Task: estimate the r²SCAN+U result for CrSbO4 (space group Cmmm).
Answer: hole effective mass along c 2.1 mₑ, hole effective mass along b 4.8 mₑ and hole effective mass along a 5.0 mₑ

Q: What does r²SCAN give for CrSr3N4 (space group Pmn21)?
A: The hole effective mass along b is 1.9 mₑ, the hole effective mass along a is 2.8 mₑ and the hole effective mass along c is 4.0 mₑ.

Task: estimate the r²SCAN+rVV10 result for CuBaCl3 (space group P21/c).
Answer: hole effective mass along b 8.6 mₑ, effective hole mass along a direction tilted 15° from the c axis 13 mₑ and hole effective mass at 15° from the a* axis 26 mₑ

Task: estimate the r²SCAN result for CrPbLi4O6 (space group C2).
Answer: hole mass 2° off [10−1] 9.3 mₑ, hole effective mass along b 12 mₑ and [101] hole mass 14 mₑ

Task: estimate the r²SCAN+rVV10 result for CaRbBr3 (space group Pnma).
Answer: hole effective mass along c 5.0 mₑ, hole effective mass along b 5.1 mₑ and hole effective mass along a 7.5 mₑ

Task: estimate the r²SCAN+rVV10 result for K4AuHCl2 (space group P2/m).
Answer: hole effective mass along b 3.3 mₑ and effective hole mass along a direction tilted 2° from the c axis 12 mₑ

Task: estimate the r²SCAN+rVV10 result for RbNa2VS4 (space group I-42m).
Answer: mh (∥ ab) 2.2 mₑ and hole effective mass along c 1.5 mₑ

Task: estimate the r²SCAN+U result for SnMn3O6 (space group Pc).
Answer: hole effective mass along b 2.3 mₑ and hole effective mass mh* at 5° from [100] 21 mₑ